Formula  Space group  Case  Functional  Remark  Result
CdZnC2O6  #148  -  PBE+D3(BJ)  -  alloy formation enthalpy from the R-3c parent compounds CdCO3 and ZnCO3 -0.378 meV atom⁻¹
Ga5W2(100) surface  #127  d_slab = 13.6 Å  r²SCAN+rVV10  doubtful: it includes the strain energy of another functional's geometry  surface energy σ 1.9 J m-2
rock-salt TiN  #225  neutral O interstitial (O_i), 32-atom cell, Ti-rich growth conditions  DFT-PBEsol  -  E_form 2.4 eV
rock-salt MgS  #225  -  HSE06@PBE  -  calculated widest band gap in the vicinity of the Fermi level 3.863 eV; calculated ε(lowest unoccupied) − ε(highest occupied) 3.863 eV
Cr2CO(11-20) surface  #187  d_slab = 5.4 Å  DFT-PBE  doubtful  density of states within about 0.2 eV of the Fermi energy 0.815 states/eV per atom
demicheleite-(Cl) (BiSCl)  -  Pb atom occupying a Bi lattice site (Pb_Bi), substituted fraction x = 1/8  PBE+D3(BJ)  -  lattice parameter along the a axis 7.917 Å; b lattice parameter 4.011 Å; cell parameter along the c axis 9.481 Å; avg. dopant–NN distance (5 neighbors) 2.869 Å; change in cell volume per atom -0.640 %
LaOBiTe2(110) surface  #129  d_slab = 4.2 Å  r²SCAN+D4  doubtful: it includes the strain energy of another functional's geometry  surface energy σ 0.4 J m-2
cubic InSc3(111) surface  -  d_slab = 7.7 Å  DFT-PBEsol  -  surface energy σ 1.3 J m-2